Calculated properties

initially bare Cu(111), after adsorbing 9.1 S per nm², 0.66 nm² cell by r2SCAN+rVV10 (remark: a rebuilt layer, which a real surface needn't reach; from a provisional projection) -> mean ICOHP of the intact Cu–Cu back bonds before modification, for surface Cu bonded to 1 S of the added atoms -0.83 eV, final-state average ICOHP of the unbroken back bonds to Cu of surface Cu atoms having 1 added S neighbours -0.79 eV